Calculated properties

When CO₆Si₂ (C2) is calculated with r²SCAN, the calculated Eg is 7.13 eV.